First-principles data

Task: estimate the HSE06 with spin–orbit coupling result for Si0.1875Ge0.8125/Si0.5Ge0.5 on Si0.5Ge0.5(001).
Answer: conduction band offset Ec(Si0.5Ge0.5) − Ec(Si0.1875Ge0.8125) -0.173 eV, valence band offset Ev(Si0.1875Ge0.8125) − Ev(Si0.5Ge0.5) 0.329 eV, computed bandgap of Si0.1875Ge0.8125 0.812 eV and computed bandgap of Si0.5Ge0.5 0.968 eV

Q: What does HSE06 with spin–orbit coupling give for magnesium sulfide/zinc sulfide, (110) orientation, at the in-plane lattice constant of Zn0.4375Mg0.5625S?
A: The conduction band offset Ec(ZnS) − Ec(MgS) is -0.589 eV, the valence band offset Ev(MgS) − Ev(ZnS) is -0.904 eV, the computed bandgap of MgS is 4.51 eV and the computed bandgap of ZnS is 3.01 eV.

Task: estimate the HSE06 with spin–orbit coupling result for In0.5625Al0.4375P/In0.5625Al0.4375As0.3125P0.6875, (001) orientation, at the in-plane lattice constant of In0.5625Al0.4375P.
Answer: conduction band offset Ec(In0.5625Al0.4375As0.3125P0.6875) − Ec(In0.5625Al0.4375P) 0.0925 eV, valence band offset Ev(In0.5625Al0.4375P) − Ev(In0.5625Al0.4375As0.3125P0.6875) -0.223 eV, computed bandgap of In0.5625Al0.4375P 2.19 eV and computed bandgap of In0.5625Al0.4375As0.3125P0.6875 2.05 eV

Task: estimate the a dielectric-dependent hybrid with spin–orbit coupling result for La0.5Bi0.5LuO3/Ba0.5Sr0.5Zr0.5Hf0.5O3, (001) orientation, at the in-plane lattice constant of La0.5Bi0.5LuO3 (remark: this method failed a lab check: barrier for electrons).
Answer: conduction band offset Ec(Ba0.5Sr0.5Zr0.5Hf0.5O3) − Ec(La0.5Bi0.5LuO3) 0.608 eV

Task: estimate the HSE06 with spin–orbit coupling result for Si0.125Ge0.875/Si0.25Ge0.75, (001) orientation, at the in-plane lattice constant of Si0.25Ge0.75.
Answer: conduction band offset Ec(Si0.25Ge0.75) − Ec(Si0.125Ge0.875) -0.0576 eV, valence band offset Ev(Si0.125Ge0.875) − Ev(Si0.25Ge0.75) 0.126 eV, computed bandgap of Si0.125Ge0.875 0.856 eV and computed bandgap of Si0.25Ge0.75 0.925 eV

Task: estimate the a dielectric-dependent hybrid with spin–orbit coupling result for LaAl0.5Lu0.5O3/lead zirconate, (001) orientation, at the in-plane lattice constant of NdScO3 (remark: this method failed a lab check: barrier for electrons).
Answer: conduction band offset Ec(PbZrO3) − Ec(LaAl0.5Lu0.5O3) -2.34 eV

Q: What does a dielectric-dependent hybrid with spin–orbit coupling give for LaScO3/Y0.5Bi0.5ScO3 on GdScO3(001) (remark: this method failed a lab check: barrier for electrons)?
A: The conduction band offset Ec(Y0.5Bi0.5ScO3) − Ec(LaScO3) is -1.16 eV.

Task: estimate the HSE06 with spin–orbit coupling result for In0.375Al0.625Sb/In0.75Al0.25Sb on In0.375Al0.625Sb(001).
Answer: conduction band offset Ec(In0.75Al0.25Sb) − Ec(In0.375Al0.625Sb) -0.415 eV, valence band offset Ev(In0.375Al0.625Sb) − Ev(In0.75Al0.25Sb) -0.237 eV, computed bandgap of In0.375Al0.625Sb 1.23 eV and computed bandgap of In0.75Al0.25Sb 0.573 eV

Task: estimate the HSE06 with spin–orbit coupling result for Mg0.125Zn0.875O/Mg0.375Zn0.625O on Mg0.375Zn0.625O(0001).
Answer: conduction band offset Ec(Mg0.375Zn0.625O) − Ec(Mg0.125Zn0.875O) 0.364 eV, computed bandgap of Mg0.125Zn0.875O 2.74 eV and computed bandgap of Mg0.375Zn0.625O 3.34 eV

Q: What does a dielectric-dependent hybrid with spin–orbit coupling give for CaHf0.5Sn0.5O3/CaHf0.25Sn0.75O3, (001) orientation, at the in-plane lattice constant of SrTiO3 (remark: this method failed a lab check: barrier for electrons)?
A: The conduction band offset Ec(CaHf0.25Sn0.75O3) − Ec(CaHf0.5Sn0.5O3) is -1.21 eV.

Task: estimate the HSE06 with spin–orbit coupling result for indium phosphide/cadmium sulfide, (110) orientation, at the in-plane lattice constant of InP (remark: this method failed a lab check: barrier for electrons).
Answer: conduction band offset Ec(CdS) − Ec(InP) -0.207 eV
Measurements on the interface of CdS with InP find a conduction band offset of 0.56 eV (in size, p-InP on N-CdS, C-V intercept).

Q: What does a dielectric-dependent hybrid with spin–orbit coupling give for β-Al0.25In0.25Ga1.5O3/β-AlGaO3, (−201) orientation, at the in-plane lattice constant of β-Ga2O3?
A: The conduction band offset Ec(β-AlGaO3) − Ec(β-Al0.25In0.25Ga1.5O3) is 0.700 eV, the computed bandgap of β-Al0.25In0.25Ga1.5O3 is 5.05 eV and the computed bandgap of β-AlGaO3 is 6.05 eV.